MgCdSn4O6 (Pm, #6), under biaxial strain of +2% in the (001) plane by r²SCAN+D3(BJ) → volume 17.7 Å³/atom
Sc2W (I4/mmm) by PET-MAD-S 1.6 (machine-learned potential) → volume 20.7 Å³/atom